First-principles data

Cd1 Cr2 O6 Sn1 [R3] by HSE06 => computed min. direct gap 3.89 eV, computed SOC-corrected band gap 3.60 eV
ordered Rb₀.₅K₁.₅CrO₄ [P3̄m1] by HSE06 => computed min. direct gap 4.60 eV, computed SOC-corrected band gap 4.52 eV
Ga2TeSeS [Cc] by HSE06 => computed min. direct gap 2.38 eV, computed SOC-corrected band gap 2.21 eV, computed minimum direct band gap with spin-orbit coupling 2.21 eV
Cs2 F12 K1 Mn3 [C2/c] by HSE06 => computed min. direct gap 3.71 eV